Simulation summary

trigonal LiRaLaCl6 (P3) by r²SCAN+rVV10 => wavenumber of the lowest optical phonon at the Γ point 67 cm^-1, highest zone-centre phonon wavenumber with the longitudinal-optical (LO) correction 278 cm^-1, mean infrared-active phonon frequency 114 cm^-1
orthorhombic Li2GeTe2 (Pmn2_1) by r²SCAN+rVV10 => wavenumber of the lowest optical phonon at the Γ point 27 cm^-1, highest zone-centre phonon wavenumber with the longitudinal-optical (LO) correction 405 cm^-1
Pb3IBrF4 (I4mm) by r²SCAN+rVV10 => wavenumber of the lowest optical phonon at the Γ point 30 cm^-1, highest zone-centre phonon wavenumber with the longitudinal-optical (LO) correction 340 cm^-1, lowest principal static relative permittivity 16.19
monoclinic gold oxychloride (P2_1/c) by r²SCAN+rVV10 => wavenumber of the lowest optical phonon at the Γ point 73 cm^-1, highest zone-centre phonon wavenumber with the longitudinal-optical (LO) correction 656 cm^-1